Within HISS, fluorine incorporated in place of oxygen in a low-density amorphous InGaZnO₄ network (mass density 5.53 g/cm³) (at an O site originally bonded to Ga at 1.86 Å, Zn at 1.96 Å, In at 2.11 Å, Fermi level at the conduction band minimum, against ½F2 and ½O2) (remark: a learned potential made the glass; not checked against measurements; one site in one model; includes a lasting rearrangement of the glass) is found to have a formation energy (charge -1) of -0.29 eV.
Within HSE06, the Σ9 (111)/(-1-15)[1-10] asymmetric tilt grain boundary in rock-salt MgO (remark: from thin grains and few k-points, so it can be tenths of an eV off; the two grains' band edges are offset, which narrows the gap) is found to have a calculated band gap of 4.88 eV, a highest occupied level relative to the bulk valence band maximum of 0.15 eV and a lowest empty level relative to the bulk conduction band minimum of -1.44 eV.